First-principles data

We ran DFT (r2SCAN) on LiGeSbTe3 [P3m1] and found that its bulk modulus B is 34 GPa.
We ran DFT (r2SCAN) on rock-salt tin arsenide and found that its bulk modulus B is 72 GPa.